Simulation summary

According to r²SCAN+rVV10, the reaction O-H* + Si(NCO)4 → O-Si(NCO)3* + HNCO at a full inhibitor layer of (dimethylamino)trimethylsilane (bound by SiMe3(NMe2) + H* → SiC3H9* + C2H7N; 0.7 per nm²) on methylated amorphous SiO2 (a model of SiOCH), with 2.8 Si-CH3 and 1.4 OH per nm² (1.45 nm² cell) (remark: not checked against measurements; one patch of a glass that a learned potential made; the slab may have a lower form) has a transition-state energy relative to the separated reactants of 1.04 eV, a barrier height measured from the adsorbed state of 1.81 eV, a ΔE_TS, inhibited minus uninhibited surface, each at its best site of 0.50 eV, a ΔE_rxn (separated reactants → adsorbed products) of -0.64 eV and a ΔE_rxn (separated reactants → separated products) of -0.24 eV.
At the optB88-vdW//r²SCAN+rVV10 level, the reaction Hf(MeCp)2Me2 → C14H19Hf* + H* (by C-H scission; Hf(MeCp)2Me2 = dimethylbis(methylcyclopentadienyl)hafnium) at a full inhibitor layer of aniline (bound by aniline → C6H6N* + ½ H2; 2.7 per nm²), less one molecule per cell, on bare W(110) surface (simulation cell cross-section 1.48 nm²) (remark: not checked against measurements) shows a transition-state energy relative to the separated reactants of -0.52 eV, a barrier height measured from the adsorbed state of 0.75 eV, a ΔE_TS, inhibited minus uninhibited surface, each at its best site of 1.14 eV and a ΔE_rxn (separated reactants → adsorbed products) of -1.47 eV.
At the optB88-vdW//r²SCAN+rVV10 level, the reaction O-H* + InMe3 → O-InMe2* + CH4 (InMe3 = trimethylindium) at a full inhibitor layer of aniline (bound by aniline + OH* → C6H6N* + H2O; 4.2 per nm²) on amorphous HfO₂ with 6.7 OH/nm² (simulation cell cross-section 1.19 nm²) (remark: not checked against measurements; one patch of a glass that a learned potential made) shows a transition-state energy relative to the separated reactants of 0.72 eV, a barrier height measured from the adsorbed state of 1.47 eV, a ΔE_TS, inhibited minus uninhibited surface, each at its best site of 1.46 eV, a ΔE_rxn (separated reactants → adsorbed products) of -1.02 eV and a ΔE_rxn (separated reactants → separated products) of -1.53 eV.
At the optB88-vdW//r²SCAN+rVV10 level, the reaction Ru(PhEt)(Et-chd) → Ru(PhEt)* + Et-chd* (Ru(PhEt)(Et-chd) = (1-ethyl-1,4-cyclohexadiene)(ethylbenzene)ruthenium) at a full inhibitor layer of butanethiol (bound by BuSH → C4H9S* + ½ H2; 6.1 per nm²), less one molecule per cell, on bare Cu(111) surface (simulation cell cross-section 1.48 nm²) (remark: not checked against measurements; a surface atom is drawn up, over an unknown barrier; from a constrained structure, not a true saddle; its electronic state is in doubt; the inhibitors move aside, over an unknown barrier) shows a transition-state energy relative to the separated reactants of 2.84 eV, a barrier height measured from the adsorbed state of 3.75 eV and a ΔE_TS, inhibited minus uninhibited surface, each at its best site of 3.02 eV.
According to optB88-vdW//r²SCAN+rVV10, the reaction ZrCp(NMe2)3 → Zr(C5H5)(NMe2)2* + NMe2* (ZrCp(NMe2)3 = (cyclopentadienyl)tris(dimethylamido)zirconium) at a full inhibitor layer of butanethiol (bound by BuSH → C4H9S* + ½ H2; 5.6 per nm²), less one molecule per cell, on TiN(100) (clean surface) (simulation cell cross-section 1.78 nm²) (remark: not checked against measurements; from a constrained structure, not a true saddle; the inhibitors move aside, over an unknown barrier; the reference layer relaxed to a lower form) has a transition-state energy relative to the separated reactants of 4.75 eV and a ΔE_TS, inhibited minus uninhibited surface, each at its best site of 6.18 eV.
At the optB88-vdW//r²SCAN+rVV10 level, the reaction SiH2(NEt2)2 → SiH(NEt2)2* + H* (SiH2(NEt2)2 = bis(diethylamino)silane) at a full inhibitor layer of butanethiol (bound by BuSH → C4H9S* + ½ H2; 5.7 per nm²), less one molecule per cell, on bare Ru(0001) (1.57 nm² cell) (remark: not checked against measurements; an unconfirmed saddle) shows a transition-state energy relative to the separated reactants of 0.76 eV and a barrier height measured from the adsorbed state of 1.67 eV.